DFT results

We ran HISS on V5Si (space group R-3m) and found that its calculated band gap is 0.00 eV.
We ran LAK on WTiMo2Te8 (space group Pmm2) (at 1.5 GPa) and found that its calculated band gap is 0.00 eV.